Relaxed structures from a DFT study of atomic C adsorbed on Mo(321) precovered with 9.0 C per nm²

They can include metastable forms and reference structures, such as a clean host or a free molecule. Learned potentials proposed many of the starting structures, and made any amorphous part.

A slab (C11Mo66), relaxed in rev-vdW-DF2 with the first 30 atoms held:
77
Lattice="9.9571 0 0 -1.9914 11.1768 0 0 0 22.5" pbc="T T F"
Mo 0 0 6
Mo 7.966 1.863 6
Mo 5.974 3.726 6
Mo 3.983 5.588 6
Mo 1.991 7.451 6
Mo 0 9.314 6
Mo 2.987 0.532 6.841
Mo 0.996 2.395 6.841
Mo 8.961 4.258 6.841
Mo 6.97 6.121 6.841
Mo 4.978 7.983 6.841
Mo 2.987 9.846 6.841
Mo 5.974 1.065 7.683
Mo 3.983 2.927 7.683
Mo 1.991 4.79 7.683
Mo 0 6.653 7.683
Mo 7.966 8.516 7.683
Mo 5.974 10.379 7.683
Mo 8.961 1.597 8.525
Mo 6.97 3.46 8.525
Mo 4.978 5.322 8.525
Mo 2.987 7.185 8.525
Mo 0.996 9.048 8.525
Mo -0.996 10.911 8.525
Mo 3.983 0.266 9.366
Mo 1.991 2.129 9.366
Mo 0 3.992 9.366
Mo 7.966 5.854 9.366
Mo 5.974 7.717 9.366
Mo 3.983 9.58 9.366
Mo 6.91 10.13 10.137
Mo 6.97 0.763 10.212
Mo 4.987 2.648 10.236
Mo 3.02 4.519 10.174
Mo 0.962 6.418 10.209
Mo -1.029 8.244 10.16
Mo 0.067 10.64 10.949
Mo 4.033 6.897 11.004
Mo 0.092 1.363 11.132
Mo 7.994 3.169 11.052
Mo 6.022 5.021 11.116
Mo 2.023 8.78 11.061
Mo 1.05 3.807 11.788
Mo 3.071 1.775 11.865
Mo -0.962 5.542 12.022
Mo 6.988 7.387 11.981
Mo 4.964 9.264 12.012
Mo 2.991 11.109 12.011
Mo 7.905 9.937 12.484
Mo 6.133 2.257 12.719
Mo 2.027 6.197 12.662
Mo -0.116 8.131 12.698
Mo 7.968 0.493 12.918
Mo 3.962 4.116 12.856
C 0.084 0.987 13.246
Mo 8.934 2.981 13.473
Mo 4.682 6.822 13.474
C 2.132 4.361 13.659
Mo 6.653 4.781 13.729
Mo 2.413 8.663 13.731
Mo 0.403 10.697 13.652
Mo 1.556 2.369 13.981
C 6.563 6.837 14.249
C 4.406 8.712 14.192
C 2.304 10.685 14.181
C 8.657 4.863 14.27
C 0.933 7.102 14.271
Mo 4.1 1.62 14.434
C 5.296 3.333 14.351
Mo 6.495 8.953 14.41
C -1.257 9.278 14.379
Mo 8.562 6.964 14.45
Mo 4.287 10.697 14.54
Mo 0.633 5.108 14.707
Mo 0.187 0.058 15.011
C 2.14 0.926 15.243
C 6.174 10.964 15.196

A slab (C10Mo66), relaxed in rev-vdW-DF2 with the first 30 atoms held:
76
Lattice="9.9571 0 0 -1.9914 11.1768 0 0 0 22.5" pbc="T T F"
Mo 0 0 6
Mo 7.966 1.863 6
Mo 5.974 3.726 6
Mo 3.983 5.588 6
Mo 1.991 7.451 6
Mo 0 9.314 6
Mo 2.987 0.532 6.841
Mo 0.996 2.395 6.841
Mo 8.961 4.258 6.841
Mo 6.97 6.121 6.841
Mo 4.978 7.983 6.841
Mo 2.987 9.846 6.841
Mo 5.974 1.065 7.683
Mo 3.983 2.927 7.683
Mo 1.991 4.79 7.683
Mo 0 6.653 7.683
Mo 7.966 8.516 7.683
Mo 5.974 10.379 7.683
Mo 8.961 1.597 8.525
Mo 6.97 3.46 8.525
Mo 4.978 5.322 8.525
Mo 2.987 7.185 8.525
Mo 0.996 9.048 8.525
Mo -0.996 10.911 8.525
Mo 3.983 0.266 9.366
Mo 1.991 2.129 9.366
Mo 0 3.992 9.366
Mo 7.966 5.854 9.366
Mo 5.974 7.717 9.366
Mo 3.983 9.58 9.366
Mo 6.919 10.12 10.134
Mo 6.961 0.757 10.196
Mo 4.986 2.648 10.223
Mo 3.019 4.522 10.175
Mo 0.968 6.423 10.213
Mo -1.025 8.242 10.178
Mo 7.994 3.183 11.044
Mo 4.037 6.896 11.006
Mo 0.063 10.635 10.98
Mo 6.021 5.027 11.115
Mo 2.032 8.78 11.084
Mo 0.104 1.383 11.153
Mo 3.079 1.774 11.848
Mo 1.025 3.817 11.776
Mo -0.956 5.546 12.032
Mo 6.993 7.395 11.983
Mo 4.981 9.234 12
Mo 2.982 11.109 12.021
Mo 7.903 9.969 12.512
Mo 7.896 0.493 12.733
Mo 6.102 2.283 12.698
Mo 2.052 6.191 12.688
Mo -0.086 8.123 12.722
Mo 3.958 4.116 12.842
C -0.077 0.985 13.332
Mo 8.855 2.947 13.485
Mo 4.689 6.844 13.495
C 2.117 4.31 13.634
Mo 6.641 4.783 13.74
Mo 0.477 10.596 13.687
Mo 2.486 8.66 13.779
Mo 1.515 2.301 13.88
C 2.447 10.733 14.19
C 8.634 4.821 14.3
C 6.575 6.818 14.264
C 0.956 7.069 14.284
C 4.493 8.761 14.257
Mo 4.068 1.642 14.432
C 5.277 3.34 14.356
Mo 6.572 8.876 14.376
C -1.213 9.254 14.386
Mo 8.594 6.925 14.469
Mo 4.398 10.766 14.498
Mo 0.624 5.058 14.685
Mo 0.287 0.021 15.032
C 2.107 0.878 15.224
